Calculated properties

Calculations on an O atom (neighbours Zn at 1.94 Å (which has 4 O), In at 2.17 Å (5 O), In at 2.23 Å (6 O), In at 2.29 Å (6 O)) in a-In–Ga–Zn–O with cation ratio In:Ga:Zn = 2:2:1 (defect-free, melt-quenched sample 1, broadened by 1 eV, energy scale aligned to the experimental peak of ZnO) with LAK with a full core hole on r2SCAN geometries (remark: such values missed their lab check; a learned potential made the glass) yield an O K-edge onset energy (σ = 0.25 Mb) of 531.33 eV, a normalized first moment of the O K-edge XAS spectrum over 528–548 eV of 538.31 eV, an E_peak (O K-edge XAS, peak 1 of 3) of 532.8 eV, a position of the 2nd of 3 oxygen K-edge absorption peaks of 538.2 eV and an O K-edge absorption peak energy (3rd of 3 peaks) of 540.2 eV. Calculations on an O atom (neighbours Ga at 1.78 Å (which has 4 O), Ga at 1.85 Å (5 O), Ga at 2.03 Å (5 O)) in a-In-Ga-O (cation ratio In:Ga = 1:5) (defect-free, melt-quenched sample 3, broadened by 1 eV, energy scale aligned to the experimental peak of ZnO) with r2SCAN with half a core hole (remark: such values missed their lab check; a learned potential made the glass) yield an O K-edge onset energy (σ = 0.25 Mb) of 532.85 eV, a normalized first moment of the O K-edge XAS spectrum over 528–548 eV of 539.44 eV, an E_peak (O K-edge XAS, peak 1 of 4) of 535.2 eV, a position of the 2nd of 4 oxygen K-edge absorption peaks of 537.5 eV, an O K-edge absorption peak energy (3rd of 4 peaks) of 540.9 eV and a 4th peak energy in O K-XANES (of 4 peaks) of 544.9 eV. With r2SCAN with a full core hole, we obtain for an O atom (neighbours Zn at 1.90 Å (which has 3 O), Zn at 1.92 Å (4 O), Zn at 2.01 Å (4 O), Zn at 2.04 Å (4 O); 2.4 Å from the defect) at an O vacancy (charge +2; the missing O was bonded to 4 Zn; nearest metals Zn at 1.9 Å, Zn at 2.3 Å, Zn at 2.3 Å, Zn at 2.6 Å and Zn at 3.1 Å) in a-In-Zn-O (cation ratio In:Zn = 1:5) (1 eV broadening applied, energy calibrant: measured ZnO peak) (remark: such values missed their lab check; a learned potential made the glass) an O K-edge onset energy (σ = 0.25 Mb) of 531.83 eV, a normalized first moment of the O K-edge XAS spectrum over 528–548 eV of 538.95 eV, an E_peak (O K-edge XAS, peak 1 of 3) of 535.1 eV, a position of the 2nd of 3 oxygen K-edge absorption peaks of 540.5 eV and an O K-edge absorption peak energy (3rd of 3 peaks) of 542.8 eV. Calculations on an O atom (neighbours Ga at 2.04 Å (which has 5 O), In at 2.13 Å (5 O), Ga at 2.17 Å (5 O), In at 2.18 Å (5 O)) in a-In–Ga–Zn–O with cation ratio In:Ga:Zn = 2:3:1 (quenched sample #6, defects: none, rearranged to lower energy, broadening: 1 eV, energy calibration: measured ZnO peak) with r2SCAN with a full core hole (remark: such values missed their lab check; a learned potential made the glass) yield an O K-edge onset energy (σ = 0.25 Mb) of 531.94 eV, a normalized first moment of the O K-edge XAS spectrum over 528–548 eV of 538.63 eV, an E_peak (O K-edge XAS, peak 1 of 3) of 533.3 eV, a position of the 2nd of 3 oxygen K-edge absorption peaks of 538.8 eV and an O K-edge absorption peak energy (3rd of 3 peaks) of 545.0 eV. With r2SCAN with a full core hole, we obtain for an O atom (neighbours Ga at 1.87 Å (which has 5 O), Zn at 2.02 Å (4 O), Ga at 2.10 Å (5 O), In at 2.25 Å (5 O)) in a-In–Ga–Zn–O with cation ratio In:Ga:Zn = 1:1:4 (defect-free, melt-quenched sample 6, broadened by 1 eV, energy scale aligned to the experimental peak of ZnO) (remark: such values missed their lab check; a learned potential made the glass) an O K-edge onset energy (σ = 0.25 Mb) of 532.17 eV, a normalized first moment of the O K-edge XAS spectrum over 528–548 eV of 539.01 eV, an E_peak (O K-edge XAS, peak 1 of 2) of 534.2 eV and a position of the 2nd of 2 oxygen K-edge absorption peaks of 539.5 eV. Calculations on an O atom (neighbours Ga at 1.83 Å (which has 4 O), Ga at 1.86 Å (4 O), Zn at 2.02 Å (4 O)) in a-In–Ga–Zn–O with cation ratio In:Ga:Zn = 1:2:1 (defect-free, melt-quenched sample 6, broadened by 1 eV, energy scale aligned to the experimental peak of ZnO) with LAK with a full core hole on r2SCAN geometries (remark: such values missed their lab check; a learned potential made the glass) yield an O K-edge onset energy (σ = 0.25 Mb) of 532.38 eV, a normalized first moment of the O K-edge XAS spectrum over 528–548 eV of 538.66 eV, an E_peak (O K-edge XAS, peak 1 of 3) of 534.6 eV, a position of the 2nd of 3 oxygen K-edge absorption peaks of 536.8 eV and an O K-edge absorption peak energy (3rd of 3 peaks) of 538.6 eV. Calculations on an O atom (neighbours Ga at 1.83 Å (which has 4 O), Ga at 1.83 Å (4 O), Zn at 2.05 Å (5 O)) in a-Ga-Zn-O (cation ratio Ga:Zn = 1:1) (defect-free, melt-quenched sample 1, broadened by 1 eV, energy scale aligned to the experimental peak of ZnO) with r2SCAN with a full core hole (remark: such values missed their lab check; a learned potential made the glass) yield an O K-edge onset energy (σ = 0.25 Mb) of 532.55 eV, a normalized first moment of the O K-edge XAS spectrum over 528–548 eV of 538.70 eV, an E_peak (O K-edge XAS, peak 1 of 3) of 535.6 eV, a position of the 2nd of 3 oxygen K-edge absorption peaks of 537.9 eV and an O K-edge absorption peak energy (3rd of 3 peaks) of 541.0 eV. Calculations on an O atom (of a hydroxyl; neighbours Ga at 1.87 Å (which has 4 O), In at 2.17 Å (6 O); H at 1.016 Å; 1.02 Å from the defect) at interstitial H (charge +1; as a hydroxyl; nearest metals Ga at 2.3 Å, In at 2.5 Å, Ga at 2.7 Å, Ga at 2.8 Å and In at 3.1 Å) in a-In-Ga-O (cation ratio In:Ga = 1:2) (1 eV broadening applied, energy calibrant: measured ZnO peak) with r2SCAN with half a core hole (remark: such values missed their lab check; a learned potential made the glass) yield an O K-edge onset energy (σ = 0.25 Mb) of 533.71 eV, a normalized first moment of the O K-edge XAS spectrum over 528–548 eV of 540.23 eV, an E_peak (O K-edge XAS, peak 1 of 3) of 535.1 eV, a position of the 2nd of 3 oxygen K-edge absorption peaks of 541.0 eV and an O K-edge absorption peak energy (3rd of 3 peaks) of 546.6 eV. Calculations on an O atom (neighbours In at 2.14 Å (which has 5 O), In at 2.15 Å (4 O), In at 2.16 Å (4 O); 1.53 Å from the defect) at an O vacancy (charge +2; the missing O was bonded to 4 In; nearest metals In at 1.7 Å, In at 2.5 Å, In at 2.7 Å, In at 2.7 Å and Zn at 3.5 Å) in a-In-Zn-O (cation ratio In:Zn = 1:1) (1 eV broadening applied, energy calibrant: measured ZnO peak) with LAK with a full core hole on r2SCAN geometries (remark: such values missed their lab check; a learned potential made the glass; the structure isn't a minimum in HSE06) yield an O K-edge onset energy (σ = 0.25 Mb) of 531.00 eV, a normalized first moment of the O K-edge XAS spectrum over 528–548 eV of 537.97 eV, an E_peak (O K-edge XAS, peak 1 of 2) of 532.1 eV and a position of the 2nd of 2 oxygen K-edge absorption peaks of 537.9 eV. Calculations on an O atom (neighbours In at 2.00 Å (which has 5 O), In at 2.04 Å (6 O), In at 2.19 Å (6 O)) in a-In-Ga-O (cation ratio In:Ga = 2:1) (defect-free, melt-quenched sample 8, broadened by 1 eV, energy scale aligned to the experimental peak of ZnO) with LAK with a full core hole on r2SCAN geometries (remark: such values missed their lab check; a learned potential made the glass) yield an O K-edge onset energy (σ = 0.25 Mb) of 531.46 eV, a normalized first moment of the O K-edge XAS spectrum over 528–548 eV of 538.43 eV, an E_peak (O K-edge XAS, peak 1 of 4) of 533.1 eV, a position of the 2nd of 4 oxygen K-edge absorption peaks of 536.1 eV, an O K-edge absorption peak energy (3rd of 4 peaks) of 537.9 eV and a 4th peak energy in O K-XANES (of 4 peaks) of 544.8 eV. With r2SCAN with half a core hole, we obtain for an O atom (neighbours Ga at 1.85 Å (which has 4 O), Zn at 2.02 Å (4 O), Zn at 2.03 Å (4 O), Zn at 2.20 Å (4 O); 2.89 Å from the defect) at an O vacancy (charge 0; the missing O was bonded to 2 Ga and 1 Zn; nearest metals Ga at 1.5 Å, Ga at 1.6 Å, Zn at 2.0 Å, Zn at 2.7 Å and Zn at 3.6 Å) in a-Ga-Zn-O (cation ratio Ga:Zn = 1:2) (1 eV broadening applied, energy calibrant: measured ZnO peak) (remark: such values missed their lab check; a learned potential made the glass) an O K-edge onset energy (σ = 0.25 Mb) of 531.82 eV, a normalized first moment of the O K-edge XAS spectrum over 528–548 eV of 538.94 eV, an E_peak (O K-edge XAS, peak 1 of 3) of 534.0 eV, a position of the 2nd of 3 oxygen K-edge absorption peaks of 537.1 eV and an O K-edge absorption peak energy (3rd of 3 peaks) of 543.3 eV. Calculations on the O atom (of those within 4 Å) whose 1s level changes most at an O vacancy (charge 0) in a-Ga-Zn-O (cation ratio Ga:Zn = 2:1) with LAK with a full core hole on r2SCAN geometries (remark: such values missed their lab check; a learned potential made the glass; some sites include a lasting rearrangement of the glass) yield an O K-edge absorption onset averaged over the 3 sites bonded to 1 Ga and 3 Zn (0.25 Mb threshold, 1 eV broadening, calibrated to the measured ZnO peak) of 532.03 eV, a spectral center of mass of the oxygen K-edge XAS within 528–548 eV, after 1 eV broadening and alignment to the measured ZnO peak, mean over 32 sites of 538.71 eV, a spectral centre of mass of the O K-edge absorption (528 to 548 eV, 1 eV smearing, calibrated using the measured peak of ZnO, minimum among 32 sites) of 538.21 eV, an O K-edge absorption centroid (528–548 eV, 1 eV broadening, calibrated to the measured ZnO peak, maximum over 32 sites) of 539.26 eV, a site-to-site scatter of the normalized first moment of the O K-edge absorption spectrum (1σ, 32 sites) of 0.24 eV and an E_centroid (O K-edge XAS, 528–548 eV, 1 eV broadening, calibrated to expt. ZnO peak, avg. of the 11 sites bonded to 2 Ga + 1 Zn) of 538.74 eV. Calculations on an O atom (neighbours Zn at 2.00 Å (which has 4 O), In at 2.06 Å (4 O), In at 2.18 Å (6 O), In at 2.33 Å (6 O); 3.22 Å from the defect) at an O vacancy (charge 0; the missing O was bonded to 3 In and 1 Zn; nearest metals In at 1.8 Å, Zn at 2.4 Å, In at 2.6 Å, In at 2.7 Å and In at 3.0 Å) in a-In-Zn-O (cation ratio In:Zn = 5:1) (1 eV broadening applied, energy calibrant: measured ZnO peak) with r2SCAN with half a core hole (remark: such values missed their lab check; a learned potential made the glass; it may ionize in a larger cell) yield an O K-edge onset energy (σ = 0.25 Mb) of 531.10 eV, a normalized first moment of the O K-edge XAS spectrum over 528–548 eV of 538.56 eV, an E_peak (O K-edge XAS, peak 1 of 4) of 533.2 eV, a position of the 2nd of 4 oxygen K-edge absorption peaks of 538.9 eV, an O K-edge absorption peak energy (3rd of 4 peaks) of 542.5 eV and a 4th peak energy in O K-XANES (of 4 peaks) of 547.3 eV. With r2SCAN with half a core hole, we obtain for an O atom (of a hydroxyl; neighbours In at 2.09 Å (which has 6 O), In at 2.19 Å (5 O); H at 0.976 Å; 0.98 Å from the defect) at interstitial H (charge +1; as a hydroxyl; nearest metals Zn at 2.5 Å, In at 2.6 Å, In at 2.6 Å, In at 3.3 Å and Zn at 3.4 Å) in a-In–Ga–Zn–O with cation ratio In:Ga:Zn = 4:1:1 (1 eV broadening applied, energy calibrant: measured ZnO peak) (remark: such values missed their lab check; a learned potential made the glass) an O K-edge onset energy (σ = 0.25 Mb) of 533.29 eV, a normalized first moment of the O K-edge XAS spectrum over 528–548 eV of 539.93 eV, an E_peak (O K-edge XAS, peak 1 of 2) of 536.7 eV and a position of the 2nd of 2 oxygen K-edge absorption peaks of 539.6 eV. With r2SCAN with a full core hole, we obtain for an O atom (neighbours Ga at 1.85 Å (which has 4 O), Zn at 2.01 Å (4 O), In at 2.13 Å (6 O), Zn at 2.28 Å (4 O)) in a-In–Ga–Zn–O with cation ratio In:Ga:Zn = 1:4:1 (defect-free, melt-quenched sample 1, broadened by 1 eV, energy scale aligned to the experimental peak of ZnO) (remark: such values missed their lab check; a learned potential made the glass) an O K-edge onset energy (σ = 0.25 Mb) of 532.28 eV, a normalized first moment of the O K-edge XAS spectrum over 528–548 eV of 538.66 eV, an E_peak (O K-edge XAS, peak 1 of 3) of 533.9 eV, a position of the 2nd of 3 oxygen K-edge absorption peaks of 536.1 eV and an O K-edge absorption peak energy (3rd of 3 peaks) of 540.7 eV. Calculations on an O atom (of a hydroxyl; neighbours Ga at 1.88 Å (which has 4 O), Ga at 1.94 Å (5 O); H at 0.976 Å; 0.98 Å from the defect) at interstitial H (charge +1; as a hydroxyl; nearest metals Ga at 2.5 Å, Ga at 2.5 Å, Ga at 2.8 Å, Ga at 2.9 Å and Ga at 3.2 Å) in Ga2O3 with an amorphous structure (1 eV broadening applied, energy calibrant: measured ZnO peak) with LAK with a full core hole on r2SCAN geometries (remark: such values missed their lab check; a learned potential made the glass; includes a lasting rearrangement of the glass) yield an O K-edge onset energy (σ = 0.25 Mb) of 534.33 eV, a normalized first moment of the O K-edge XAS spectrum over 528–548 eV of 539.62 eV, an E_peak (O K-edge XAS, peak 1 of 2) of 536.2 eV and a position of the 2nd of 2 oxygen K-edge absorption peaks of 538.4 eV.